DFT results

[DFT (PBEsol)] WInO4(010) surface (space group Cmmm), 7.0 Å thick layer: vacuum work function = 4.68 eV
[DFT (PBEsol)] In3Al4As4Sb3 (space group P1), neutral As vacancy (site 3 of 4), 42-atom cell, from the pure elements (remark: doubtful): formation enthalpy = 2.41 eV
[DFT (r2SCAN)] SrSi2-type barium disilicide, neutral interstitial silver, 48-atom supercell, Ba-rich conditions: formation enthalpy = 2.49 eV
[DFT (r2SCAN)] TiAg4 (space group I4/m), (100) surface, 9.6 Å film: mean nearest-neighbour distance = 2.818 Å, film thickness (nucleus to nucleus) = 8.970 Å, shortest nearest-neighbor distance = 2.795 Å